Calculated properties

We ran DFT (PBEsol) on LN-type TiZnO$_{3}$ (+1.6% axial strain in the [1$\bar{1}$00] direction) and found that its volume is 10 Å³/atom.